Simulation summary

We ran DFT-LDA on wurtzite AlN with Ca on 8.33% of the cation sites and Zr on 8.33% of the cation sites ((0001) film at 0% biaxial strain, one quasi-random Al40Ca4Zr4N48 cell, single domain) (remark: not checked against measurements) and found that its elastic constant C11 is 321 GPa, its elastic constant C12 is 143 GPa, its elastic constant C13 is 123 GPa, its elastic constant C33 is 274 GPa and its elastic constant C44 is 95 GPa. We ran r2SCAN+rVV10 on wurtzite GaN with Zn on 8.33% of the cation sites and Ta on 4.17% of the cation sites (stress-free, one quasi-random Ga42Zn4Ta2N48 cell, single domain) (remark: not checked against measurements) and found that its elastic constant C11 is 341 GPa, its elastic constant C12 is 135 GPa, its elastic constant C13 is 104 GPa, its elastic constant C33 is 370 GPa and its elastic constant C44 is 89 GPa. When wurtzite ZnO with Li on 16.7% of the cation sites and In on 16.7% of the cation sites (stress-free, one quasi-random Zn32Li8In8O48 cell, single domain) is calculated with DFT-LDA (remark: not checked against measurements; the gap is narrow, which makes responses unsure), the elastic constant C11 is 170 GPa, the elastic constant C12 is 105 GPa, the elastic constant C13 is 95 GPa, the elastic constant C33 is 137 GPa and the elastic constant C44 is 34 GPa. When Hf₀.₅Zr₀.₅O₂:Mg (Pca2₁, 3.12% cation-site substitution, 1.56% of O sites vacant for charge balance) (coherently strained (001) film, +3% biaxial, disorder represented by one Zr₁₆Hf₁₅MgO₆₃ quasirandom cell, single ferroelectric domain, 1-axis long, 3-axis parallel to the fluorite-referenced polarization) is calculated with r2SCAN+rVV10 (remark: not checked against measurements), the elastic constant C11 is 156 GPa, the elastic constant C22 is 338 GPa, the elastic constant C33 is 335 GPa, the elastic constant C23 is 97 GPa, the elastic constant C13 is 43 GPa and the elastic constant C12 is 26 GPa. When vacancy-compensated, anion-doped Pca2₁ HfO₂ with N on 6.25% of anion sites and 3.12% of O sites empty (mechanically free, Hf₃₂O₅₈N₄ cell, monodomain, long axis as 1, polarization as 3, sign of P taken from the fluorite reference) is calculated with r2SCAN meta-GGA (remark: not checked against measurements), the elastic constant C11 is 365 GPa, the elastic constant C22 is 431 GPa, the elastic constant C33 is 430 GPa, the elastic constant C23 is 141 GPa, the elastic constant C13 is 108 GPa and the elastic constant C12 is 141 GPa. We ran DFT-LDA on wurtzite GaN with Sr on 8.33% of the cation sites and Si on 8.33% of the cation sites (stress-free, one quasi-random Ga40Sr4Si4N48 cell, single domain) (remark: not checked against measurements) and found that its elastic constant C11 is 307 GPa, its elastic constant C12 is 126 GPa, its elastic constant C13 is 107 GPa, its elastic constant C33 is 327 GPa and its elastic constant C44 is 80 GPa. We ran r2SCAN meta-GGA on yttrium-doped wurtzite Al₀.₆₇Sc₀.₃₃N (8.33% of cation sites) (single-domain (0001) epitaxial film, +1% biaxial strain, alloy modeled by one Al₂₈Sc₁₆Y₄N₄₈ SQS) (remark: not checked against measurements) and found that its elastic constant C11 is 271 GPa, its elastic constant C12 is 140 GPa, its elastic constant C13 is 128 GPa, its elastic constant C33 is 177 GPa and its elastic constant C44 is 103 GPa. When Hf₀.₅Zr₀.₅O₂:Dy (Pca2₁, 6.25% cation-site substitution, 1.56% of O sites vacant for charge balance) (unstressed, one Hf₁₅Zr₁₅Dy₂O₆₃ special quasi-random structure, single-domain, long axis labelled 1, positive 3 along the polarization relative to the fluorite parent phase) is calculated with r2SCAN+rVV10 (remark: not checked against measurements), the elastic constant C11 is 374 GPa, the elastic constant C22 is 383 GPa, the elastic constant C33 is 377 GPa, the elastic constant C23 is 126 GPa, the elastic constant C13 is 116 GPa and the elastic constant C12 is 150 GPa. We ran DFT-LDA on polar orthorhombic (Pca21) ZrO2 with Yb on 6.25% of the cation sites and compensating vacancies on 1.56% of the O sites (stress-free, one quasi-random Zr30Yb2O63 cell, single domain, axis 1 the long one and 3 along the polarization as counted from fluorite) (remark: not checked against measurements) and found that its elastic constant C11 is 383 GPa, its elastic constant C22 is 384 GPa, its elastic constant C33 is 374 GPa, its elastic constant C23 is 134 GPa, its elastic constant C13 is 131 GPa and its elastic constant C12 is 165 GPa. When polar orthorhombic ZrO₂ (space group 29) with a cation-site Ti fraction of 6.25% (coherently strained (001) film, -3% biaxial, disorder represented by one Zr₃₀Ti₂O₆₄ quasirandom cell, single ferroelectric domain, 1-axis long, 3-axis parallel to the fluorite-referenced polarization) is calculated with DFT-LDA (remark: not checked against measurements), the elastic constant C11 is 484 GPa, the elastic constant C22 is 390 GPa, the elastic constant C33 is 421 GPa, the elastic constant C23 is 164 GPa, the elastic constant C13 is 159 GPa and the elastic constant C12 is 233 GPa. We ran DFT (PBEsol) on Hf₀.₅Zr₀.₅O₂:Be (Pca2₁, 3.12% cation-site substitution, 1.56% of O sites vacant for charge balance) (coherently strained (001) film, 0% biaxial, disorder represented by one Zr₁₆Hf₁₅BeO₆₃ quasirandom cell, single ferroelectric domain, 1-axis long, 3-axis parallel to the fluorite-referenced polarization) (remark: not checked against measurements) and found that its elastic constant C11 is 352 GPa, its elastic constant C22 is 369 GPa, its elastic constant C33 is 359 GPa, its elastic constant C23 is 121 GPa, its elastic constant C13 is 107 GPa and its elastic constant C12 is 138 GPa. We ran DFT (PBEsol) on boron-doped wurtzite GaN (4.17% of cation sites) (unstressed single-domain crystal, disorder represented by a single Ga₄₆B₂N₄₈ quasirandom cell) (remark: not checked against measurements) and found that its elastic constant C11 is 353 GPa, its elastic constant C12 is 130 GPa, its elastic constant C13 is 95 GPa, its elastic constant C33 is 392 GPa and its elastic constant C44 is 95 GPa. We ran r2SCAN meta-GGA on polar orthorhombic (Pca21) ZrO2 with Ba on 3.12% of the cation sites and Ta on 6.25% of the cation sites (stress-free, one quasi-random Zr29Ta2BaO64 cell, single domain, axis 1 the long one and 3 along the polarization as counted from fluorite) (remark: not checked against measurements) and found that its elastic constant C11 is 314 GPa, its elastic constant C22 is 363 GPa, its elastic constant C33 is 347 GPa, its elastic constant C23 is 121 GPa, its elastic constant C13 is 90 GPa and its elastic constant C12 is 123 GPa. We ran DFT-LDA on polar orthorhombic HfO₂ (space group 29) with a cation-site Ti fraction of 6.25% (unstressed, one Hf₃₀Ti₂O₆₄ special quasi-random structure, single-domain, long axis labelled 1, positive 3 along the polarization relative to the fluorite parent phase) (remark: not checked against measurements) and found that its elastic constant C11 is 416 GPa, its elastic constant C22 is 414 GPa, its elastic constant C33 is 400 GPa, its elastic constant C23 is 136 GPa, its elastic constant C13 is 127 GPa and its elastic constant C12 is 164 GPa. We ran DFT (PBEsol) on vacancy-compensated, anion-doped Pca2₁ ZrO₂ with N on 3.12% of anion sites and 1.56% of O sites empty (mechanically free, Zr₃₂O₆₁N₂ cell, monodomain, long axis as 1, polarization as 3, sign of P taken from the fluorite reference) (remark: not checked against measurements) and found that its elastic constant C11 is 365 GPa, its elastic constant C22 is 373 GPa, its elastic constant C33 is 375 GPa, its elastic constant C23 is 130 GPa, its elastic constant C13 is 116 GPa and its elastic constant C12 is 148 GPa. When Hf₀.₅Zr₀.₅O₂:Ba (Pca2₁, 6.25% cation-site substitution, 3.12% of O sites vacant for charge balance) (unstressed, one Hf₁₅Zr₁₅Ba₂O₆₂ special quasi-random structure, single-domain, long axis labelled 1, positive 3 along the polarization relative to the fluorite parent phase) is calculated with HSE06 hybrid DFT (remark: not checked against measurements), the elastic constant C11 is 321 GPa, the elastic constant C22 is 332 GPa, the elastic constant C33 is 348 GPa, the elastic constant C23 is 105 GPa, the elastic constant C13 is 90 GPa and the elastic constant C12 is 112 GPa. When wz-AlN with O impurities on 6.25% of anion lattice sites, compensated by vacancies on 2.08% of cation lattice sites ((0001) film at +1% biaxial strain, Al47N45O3 cell, single domain) is calculated with r2SCAN+rVV10 (remark: not checked against measurements), the elastic constant C11 is 373 GPa, the elastic constant C12 is 121 GPa, the elastic constant C13 is 105 GPa, the elastic constant C33 is 337 GPa and the elastic constant C44 is 121 GPa. When gadolinium-doped wurtzite Al₀.₆₇Sc₀.₃₃N (16.7% of cation sites) (unstressed single-domain crystal, disorder represented by a single Al₂₄Sc₁₆Gd₈N₄₈ quasirandom cell) is calculated with HSE06 hybrid DFT (remark: not checked against measurements), the elastic constant C11 is 251 GPa, the elastic constant C12 is 141 GPa, the elastic constant C13 is 127 GPa, the elastic constant C33 is 177 GPa and the elastic constant C44 is 91 GPa. When polar orthorhombic (Pca21) Hf0.5Zr0.5O2 with Al on 6.25% of the cation sites, Y on 6.25% of the cation sites and compensating vacancies on 3.12% of the O sites (stress-free, one quasi-random Hf14Zr14Al2Y2O62 cell, single domain, axis 1 the long one and 3 along the polarization as counted from fluorite) is calculated with r2SCAN meta-GGA (remark: not checked against measurements), the elastic constant C11 is 315 GPa, the elastic constant C22 is 378 GPa, the elastic constant C33 is 371 GPa, the elastic constant C23 is 130 GPa, the elastic constant C13 is 107 GPa and the elastic constant C12 is 136 GPa. When Ca-V co-doped wurtzite AlN with 4.17% Ca and 2.08% V on the cation sites (unstressed single-domain crystal, disorder represented by a single Al₄₅Ca₂VN₄₈ quasirandom cell) is calculated with DFT (PBEsol) (remark: not checked against measurements), the elastic constant C11 is 347 GPa, the elastic constant C12 is 134 GPa, the elastic constant C13 is 111 GPa, the elastic constant C33 is 316 GPa and the elastic constant C44 is 102 GPa. We ran r2SCAN+rVV10 on Y,Nb-codoped polar orthorhombic HfO₂ (Pca2₁) with 12.5% Y and 12.5% Nb on the cation sites (unstressed, one Hf₂₄Y₄Nb₄O₆₄ special quasi-random structure, single-domain, long axis labelled 1, positive 3 along the polarization relative to the fluorite parent phase) (remark: not checked against measurements) and found that its elastic constant C11 is 357 GPa, its elastic constant C22 is 388 GPa, its elastic constant C33 is 373 GPa, its elastic constant C23 is 125 GPa, its elastic constant C13 is 104 GPa and its elastic constant C12 is 137 GPa. When polar orthorhombic (Pca21) Hf0.5Zr0.5O2 with S on 3.12% of the anion sites (stress-free, one quasi-random Hf16Zr16O62S2 cell, single domain, axis 1 the long one and 3 along the polarization as counted from fluorite) is calculated with DFT-LDA (remark: not checked against measurements), the elastic constant C11 is 401 GPa, the elastic constant C22 is 372 GPa, the elastic constant C33 is 350 GPa, the elastic constant C23 is 134 GPa, the elastic constant C13 is 126 GPa and the elastic constant C12 is 179 GPa. When ZrO₂:Zn (Pca2₁, 9.38% cation-site substitution, 4.69% of O sites vacant for charge balance) (unstressed, one Zr₂₉Zn₃O₆₁ special quasi-random structure, single-domain, long axis labelled 1, positive 3 along the polarization relative to the fluorite parent phase) is calculated with HSE06 hybrid DFT (remark: not checked against measurements), the elastic constant C11 is 316 GPa, the elastic constant C22 is 350 GPa, the elastic constant C33 is 359 GPa, the elastic constant C23 is 135 GPa, the elastic constant C13 is 110 GPa and the elastic constant C12 is 128 GPa. We ran DFT (PBEsol) on HfO₂:La (Pca2₁, 18.8% cation-site substitution, 4.69% of O sites vacant for charge balance) (unstressed, one Hf₂₆La₆O₆₁ special quasi-random structure, single-domain, long axis labelled 1, positive 3 along the polarization relative to the fluorite parent phase) (remark: not checked against measurements; the polar phase is strongly distorted) and found that its elastic constant C11 is 307 GPa, its elastic constant C22 is 334 GPa, its elastic constant C33 is 329 GPa, its elastic constant C23 is 125 GPa, its elastic constant C13 is 107 GPa and its elastic constant C12 is 118 GPa.